PBEsol on HSE06 geometries predicts that a Si vacancy in zinc-blende SiGe (an ordered alloy, charge -3, spin 1/2, about C2v symmetry, nucleus: Ge with 3 Si at 2.43 to 2.47 Å, with the most spin, mean of 2 alike) (remark: the isotropic part lacks core polarization) has a ⁷³Ge isotropic HF parameter a of -147 MHz and a ⁷³Ge anisotropic hf coupling A_aniso (A∥ = A_iso + 2A_aniso) of -5.07 MHz.